Calculated properties

Task: estimate the LDA+SOC result for SrCaSb [I4/mmm] (at 2 GPa).
Answer: volume 30.4 Å³/atom

Task: estimate the PBEsol result for Ag1 Ba1 Li1 Se4 V1 [#82].
Answer: heat of formation -0.94 eV/atom